Simulation summary

crystal	space group	system	theory	remark	result	observed
La3Nb8O24	Pmm2	-	r2SCAN	-	atomic volume 14.0 Å^3/atom	-
La5Si3 (lanthanum silicide)	P6_3/mcm	(10-12) facet	LDA	-	γ_surf 0.89 J m-2	-
L12 Ni3Ge	Pm-3m	-	PBEsol	-	atomic volume 10.9 Å^3/atom	-
intermetallic ScNiGa5	P4/mmm	(112) facet, treated as non-magnetic	r2SCAN	-	electron work function 4.46 eV	-
ScAsO3	R3m	-	r²SCAN+rVV10	-	K0 96 GPa	-
Ba3SiS5	Pnma	Ba-site Na (Na_Ba)	the study of a defect (r²SCAN+rVV10, against HSE06's band edges)	-	ΔEf of the defect at midgap under optimal growth conditions for its formation -0.51 eV	-
GdHfN2	R-3m	-	r2SCAN	-	E_form -1.90 eV atom⁻¹	-
LaAgO2	R-3m	-	B3LYP	-	atomic volume 20.1 Å^3/atom	-
Sn2Sb2Te5	P-3m1	-	r²SCAN+rVV10	-	crystallographic density Dx 6.39 g/cc; signed distance to the hull of all other phases (positive above) 2 meV/atom; crystal binding energy relative to isolated atoms 2.98 eV atom⁻¹	-
Ba3In2O5F2	I4/mmm	-	r²SCAN+rVV10	-	E_form -2.85 eV atom⁻¹	-
ZnCaBa4Si8B4O28	Cm	-	PBE0	-	E_form -2.93 eV atom⁻¹	-
ZnNiMnO4	Imma	-	r²SCAN+U	-	max. atomic moment 2.64 Bohr magnetons; saturation magnetization 0.16 T; ferromagnetic stabilization energy relative to the lowest competing magnetic order -34.1 meV per magnetic atom	ZnNiMnO4 (spinel, Fd-3m): saturation moment per atom = 0.124 μB
TlBiS2 (thallium bismuth sulfide)	R-3m	-	HSE06 with spin-orbit coupling where it matters, at 300 K	-	hole density-of-states effective mass (HSE06) 0.20 m_e	-
rock-salt BiY	Fm-3m	-	PBEsol	-	crystallographic density Dx 8.15 g/cc; signed distance to the hull of all other phases (positive above) -181 meV/atom; total density of states (TDOS) at EF 0.15 per eV per atom	-
FeCo5	Cmmm	-	r2SCAN	-	crystallographic density Dx 8.72 g/cc; signed distance to the hull of all other phases (positive above) 7 meV/atom; crystal binding energy relative to isolated atoms 4.78 eV atom⁻¹; total density of states (TDOS) at EF 0.76 per eV per atom	-
MnAl2Si (manganese aluminum silicide)	P4_2nm	-	r2SCAN	-	shear modulus 52 GPa; modulus of elasticity 137 GPa	-
Tl2Te5O13	P-1	-	the study of doping limits (r²SCAN+rVV10, against HSE06's band edges)	-	n-type doping limit (E_CBM − EF) 0.81 eV; p-type pinning level E_pin − E_VBM 1.67 eV	-
intermetallic GdAg3	Pmmn	-	r2SCAN	-	E_form -0.20 eV atom⁻¹	-
AgBSe2	I-42d	(110) facet	r2SCAN	-	ionization potential (IP) 5.57 eV	-
27R-SiC	-	(11-20) facet	r2SCAN	-	γ_surf 3.06 J m-2	SiC (phase not stated): mean surface energy = 2.8 J/m² (ceramic)
CsPrHgSe3 (cesium praseodymium mercury selenide)	Cmcm	(130) facet	r²SCAN+rVV10	-	γ_surf 0.39 J m-2	-
NiGe2Te2O12	P-1	-	r²SCAN+U	-	atomic volume 11.7 Å^3/atom	-
intermetallic Th2Al	I4/mcm	(211) facet	r²SCAN+rVV10	-	γ_surf 1.43 J m-2	-
Mg2Al2Po5	C2	-	r2SCAN	-	E_form -0.51 eV atom⁻¹	-
Hg7In32MoSe24 (mercury indium molybdenum selenide)	P1	(-121) facet	r²SCAN+rVV10	-	γ_surf 0.46 J m-2	-
ScRhTe (scandium rhodium telluride)	F-43m	-	r2SCAN	-	crystallographic density Dx 7.40 g/cc; signed distance to the hull of all other phases (positive above) -83 meV/atom; crystal binding energy relative to isolated atoms 5.11 eV atom⁻¹	-
TiNi2B4 (titanium nickel boride)	Immm	-	r2SCAN	metallic, and in good metals electrons carry most of the heat	Debye-averaged speed of sound 5.86 km s⁻¹; maximum sound velocity over all directions 10.05 km s⁻¹; minimum acoustic velocity v_min over all propagation directions 4.96 km s⁻¹; characteristic acoustic impedance of the polycrystalline material 54.5 MRayl; κ_min (Cahill, 300 K) 1.75 W/(m K)	-
In2CuAsTe2	I-4m2	-	HSE06+D3	-	theoretical smallest direct gap 0.79 eV; theoretical Eg^SOC 0.58 eV; crystallographic density Dx 6.07 g/cc; signed distance to the hull of all other phases (positive above) 3 meV/atom	-
La4Ge3Sb	Cmmm	(241) facet	r2SCAN	-	γ_surf 0.61 J m-2	-
CdAg2GeTe3Se	Cm	Li at an interstitial site (Li_i)	a hydrogen-like model (on r²SCAN+rVV10's band mass)	a hydrogen-like estimate	donor ionisation energy (EC − ED) 0.01 eV; depth ΔE of the deepest defect level from the closer of Ec and Ev 0.01 eV	-
CdV2O6	Pbcn	-	r²SCAN+rVV10	-	shear modulus 51 GPa; modulus of elasticity 137 GPa	-
NaGdO2 (sodium gadolinium oxide)	I4_1/amd	-	HSE06	-	theoretical smallest direct gap 5.44 eV	-